Simulation summary

1. bare TiN(100) vs. amorphous SiO2 (4.1 OH nm⁻²), initial uptake of bis(cyclopentadienyl)dihydridomolybdenum after the inhibitor aniline (100 Pa; a layer with a one-molecule gap in each cell wherever it stays), precursor at 10 Pa: transition-state theory on rev-vdW-DF2//r2SCAN+rVV10 (no better than guessing on published processes) (remark: this method missed its lab check on sticking probabilities; first steps on ideal surfaces, not a film's selectivity; one patch of a glass that a learned potential made; the slab has a lower form; this approach missed its lab check on selectivity; uptake on SiO2 may be too high; uptake on TiN(100) is rough) decimal log of the ratio of uptake rates on TiN(100) and on SiO2 at 350 °C -24.5